Simulation summary

[r2SCAN+rVV10] melt-quenched amorphous TiO₂-SiO₂-La₂O₃ (25.7 mol% SiO₂ and 7 mol% La₂O₃, balance TiO₂) (remark: a learned potential made the glass): specific heat capacity in the harmonic approximation at 100 K = 0.227 J/(g K), specific heat capacity in the harmonic approximation at 150 K = 0.355 J/(g K), specific heat capacity in the harmonic approximation at 200 K = 0.458 J/(g K), specific heat capacity in the harmonic approximation at 250 K = 0.537 J/(g K), specific heat capacity in the harmonic approximation at room temperature = 0.598 J/(g K), specific heat capacity in the harmonic approximation at 400 K = 0.682 J/(g K)
[r2SCAN+rVV10] melt-quenched amorphous Te₈₃Si₁₇ (remark: a learned potential made the glass): specific heat capacity in the harmonic approximation at 500 K = 0.221 J/(g K), specific heat capacity in the harmonic approximation at 600 K = 0.222 J/(g K)
[r2SCAN+rVV10] amorphous Sb39Se28S19Te14 (remark: a learned potential made the glass): specific heat capacity in the harmonic approximation at 500 K = 0.262 J/(g K), specific heat capacity in the harmonic approximation at 600 K = 0.264 J/(g K)
[r2SCAN+rVV10] melt-quenched amorphous B₂O₃-doped SiO₂ (14.9 mol% B₂O₃) (remark: a learned potential made the glass; the cells have voids): specific heat capacity in the harmonic approximation at 500 K = 1.02 J/(g K), specific heat capacity in the harmonic approximation at 600 K = 1.09 J/(g K)
[r2SCAN+rVV10] melt-quenched amorphous ZnO-GeO₂-Ga₂O₃ (26.3 mol% GeO₂ and 5.3 mol% Ga₂O₃, balance ZnO) (remark: a learned potential made the glass): specific heat capacity in the harmonic approximation at 100 K = 0.231 J/(g K), specific heat capacity in the harmonic approximation at 150 K = 0.328 J/(g K), specific heat capacity in the harmonic approximation at 200 K = 0.401 J/(g K), specific heat capacity in the harmonic approximation at 250 K = 0.456 J/(g K), specific heat capacity in the harmonic approximation at room temperature = 0.497 J/(g K), specific heat capacity in the harmonic approximation at 400 K = 0.550 J/(g K)
[r2SCAN+rVV10] amorphous Si57H43 at 1.769 g/cm³ (remark: a learned potential made the glass): specific heat capacity in the harmonic approximation at 500 K = 1.15 J/(g K), specific heat capacity in the harmonic approximation at 600 K = 1.21 J/(g K)
[r2SCAN] melt-quenched amorphous W₀.₆B₀.₂N₀.₂ (remark: a learned potential made the glass): specific heat capacity in the harmonic approximation at 100 K = 0.0969 J/(g K), specific heat capacity in the harmonic approximation at 150 K = 0.126 J/(g K), specific heat capacity in the harmonic approximation at 200 K = 0.147 J/(g K), specific heat capacity in the harmonic approximation at 250 K = 0.162 J/(g K), specific heat capacity in the harmonic approximation at room temperature = 0.174 J/(g K), specific heat capacity in the harmonic approximation at 400 K = 0.189 J/(g K)
[r2SCAN] a-Zr₆₅Co₃₅ (remark: a learned potential made the glass): specific heat capacity in the harmonic approximation at 500 K = 0.307 J/(g K), specific heat capacity in the harmonic approximation at 600 K = 0.309 J/(g K)
[r2SCAN+rVV10] melt-quenched amorphous Se₅₇Ge₄₃ (remark: a learned potential made the glass): specific heat capacity in the harmonic approximation at 500 K = 0.321 J/(g K), specific heat capacity in the harmonic approximation at 600 K = 0.323 J/(g K)
[r2SCAN+rVV10] melt-quenched amorphous Al₂O₃-K₂O-SiO₂-SrO (26.4 mol% SiO₂, 20.7 mol% K₂O and 8.3 mol% SrO, balance Al₂O₃) (remark: a learned potential made the glass): specific heat capacity in the harmonic approximation at 100 K = 0.307 J/(g K), specific heat capacity in the harmonic approximation at 150 K = 0.445 J/(g K), specific heat capacity in the harmonic approximation at 200 K = 0.558 J/(g K), specific heat capacity in the harmonic approximation at 250 K = 0.650 J/(g K), specific heat capacity in the harmonic approximation at room temperature = 0.724 J/(g K), specific heat capacity in the harmonic approximation at 400 K = 0.829 J/(g K)
[r2SCAN] a-Fe₆₇Zr₁₅Si₁₂Cu₆ (remark: a learned potential made the glass; some cells are partly ordered): specific heat capacity in the harmonic approximation at 500 K = 0.415 J/(g K), specific heat capacity in the harmonic approximation at 600 K = 0.419 J/(g K)
[r2SCAN+rVV10] melt-quenched amorphous Sn₀.₅₈In₀.₄₂O₁.₇₉ (remark: a learned potential made the glass): specific heat capacity in the harmonic approximation at 500 K = 0.429 J/(g K), specific heat capacity in the harmonic approximation at 600 K = 0.443 J/(g K)